Computed values

Q: What does LAK on r2SCAN geometries give for a Ga atom (neighbours O at 1.84, 1.85, 1.86 and 1.93 Å; nearest metal Zn at 2.92 Å; 4.05 Å from the defect) at an O vacancy (charge +1; the missing O was bonded to 1 In and 2 Ga; nearest metals Ga at 1.5 Å, Ga at 1.7 Å, In at 2.4 Å, In at 3.4 Å and In at 3.7 Å) in amorphous InGaZnO4 (cooled at 270 K/ps) (remark: a learned potential made the glass; this form is never the stable one in HSE06)?
A: The atomic s spin population ρs in the PAW sphere is 0.005 electrons, the p spin population ρp inside the atom's PAW sphere is 0.006 electrons and the l = 2 spin population in the atom's PAW augmentation sphere is 0.002 electrons.